DFT results

Calculations on CaTiP2O8 in C2/m with DFT-HSE06 yield a computed smallest direct gap of 4.151 eV.

Calculations on Mg5Ni6Al in Immm, No. 71 with DFT-r2SCAN yield a bulk modulus of 105 GPa.

With SCAN, we obtain for Ti2AgAl3 in P6_3/mmc, No. 194 (remark: doubtful: it includes the strain energy of another functional's geometry) a formation energy of -0.39 eV per atom.

Calculations on InAl3N2As2 in Cmm2 with BLYP yield a density of states within about 0.2 eV of the Fermi level of 0.226 states/eV per atom.

Calculations on C14H9I in Pnma, No. 62 (pressure: 6 GPa) with DFT (LDA) yield a mean electron effective mass of 0.71 electron masses.

With mBJ, we obtain for Na2H4ScO4Cl in P4/nmm (on the lattice of Na2H4AlO4Cl) a computed smallest direct gap of 7.060 eV.

With DFT-HSE06, we obtain for Hf3Ge2 in P4/mbm (at 5 GPa) a density of states within about 0.2 eV of the Fermi level of 0.480 states/eV per atom.

With DFT-r2SCAN, we obtain for Co3Ni5 in Pmm2, No. 25 a lattice constant a of 2.459 Å, a lattice constant b of 3.995 Å, a lattice constant c of 8.605 Å, a density of 9.235 g/cm³ and a mean distance to the nearest neighbour of 2.448 Å.

Calculations on Ga6NP4As in P3m1, No. 156 (pressure: 5 GPa) with GFN1-xTB (tight binding) yield a volume of 19.9 Å³ per atom.

Calculations on YTiGe in P4/nmm, No. 129 with DFT-r2SCAN yield a density of states within about 0.2 eV of the Fermi level of 0.932 states/eV per atom, a shear modulus (Hill average) of 55.59 GPa, a Young's modulus (Hill average) of 139.0 GPa, an elastic constant C11 of 155.8 GPa, an elastic constant C12 of 76.90 GPa and an elastic constant C13 of 53.60 GPa.

Calculations on Cu6Si in R-3m, No. 166 with RPA@r2SCAN yield a formation energy of -0.01 eV per atom.

Calculations on Ge2Mg2S3Te in Cm, No. 8 with DFT-PBEsol yield a mean distance from the Mg site to its 6 nearest neighbours of 2.742 Å.

With PBEsol+DMFT, we obtain for Cr4Fe in I4/m, No. 87 a largest lasting moment of a d shell in the paramagnet of 0.944 μB, a largest instantaneous moment of a d shell of 1.991 μB and a mass enhancement of the quasiparticles of 1.677.

With HSE06+D3, we obtain for C7H5P in Pc (at 0.5 GPa) a volume of 11.8 Å³ per atom.

With DFT-PBEsol, we obtain for Ru5Co3 in Im-3m, No. 229 (remark: doubtful) a formation energy of 0.47 eV per atom.

With HSE06+D3(BJ), we obtain for C4H4N8 in P2_1/c, No. 14 a mean electron effective mass of 1.58 electron masses.

With DFT-HSE06, we obtain for Li (lithium) in I4/mmm, No. 139 a computed band gap of 0.00 eV. Experimentally, Li (bcc, Im-3m) has a band gap of 0 eV (a metal, no gap).

With DFT (LDA), we obtain for TaNbI6Br2 in C2, No. 5 (under uniaxial strain of +1.5% in the [010] direction) a computed smallest direct gap of 0.408 eV.

Calculations on Mg2CdSn2S5 in R3m, No. 160 with DFT-PBEsol yield a volume of 20.5 Å³ per atom.

With DFT-PBEsol, we obtain for USb (uranium antimonide) in Fm-3m, No. 225 a net magnetic moment of 1.31 μB per atom.

With DFT-HSE06, we obtain for MoS3 (molybdenum trisulfide) in Pnma, No. 62 a computed smallest direct gap of 1.629 eV.

With DFT (LDA), we obtain for Cs2HfF4Cl2 in C2/m, No. 12 a volume of 21.8 Å³ per atom.

With DFT-PBEsol, we obtain for RhAgRu6 in P2/m, No. 10 a computed band gap of 0.00 eV.

Calculations on pseudowollastonite-type strontium metasilicate with DFT-HSE06 yield a computed band gap of 6.42 eV.